Calculated properties

PtBr2 (Pa-3) was studied in GGA-PBEsol, where its volume equals 21.8 Å³/atom. BaSrAgBi (F-43m, #216) was studied in HSE (remark: doubtful: the gap is so narrow that the bands may be inverted), where its mean electron effective mass equals 0.13 m_e. Within MACE-MPA-0 (machine-learned potential), NaTbO2 (I4_1/amd, #141) is found to have a volume of 14.2 Å³/atom. Y2Ga4ScAlN8 (Amm2, #38) was studied in r²SCAN, where its onset of strong absorption (10 per μm) equals 3.493 eV, its reflectance at 589 nm equals 20.28 %, its refractive index at 589 nm equals 2.639, its extinction coefficient at 589 nm equals 0.000, its refractive index at 193 nm equals 2.307 and its extinction coefficient at 193 nm equals 1.738.